{"formula": "Cd2ZnS2Te", "sg": "Imm2", "xc": "PET-MAD-S 1.6 (machine-learned potential)", "average volume per atom [Å^3/atom]": 26.3}
{"formula": "HfMn4As2(0 0 1)", "sg": "P42/mnm", "case": "9.4 Å thick film", "xc": "r2SCAN meta-GGA", "near-Fermi-level density of states (DOS, window half-width ≈ 0.2 eV) [states/eV per atom]": 0.633, "electron spin polarization in an energy window around E_F [%]": -8.95, "largest atomic spin magnetic moment [Bohr magnetons]": 3.417}